compound; space group; case; theory; remark; mean electron mass [m_e]
C₂H₆Hg; P2₁/c, no. 14; -; r2SCAN+D3(BJ); doubtful; 1.21
Pb₂Ti₄O₉F₂; C2/m, no. 12; +2% biaxial strain in (010), no Poisson relaxation; r2SCAN; -; 1.62
Rb₂SrSn₂S₄; C2/m, no. 12; (001) in-plane biaxial strain of +1%; r2SCAN; -; 0.43
CsKTeSe; P3m1, no. 156; +1.2% uniaxial deformation along [112̄0]; PBEsol; -; 0.28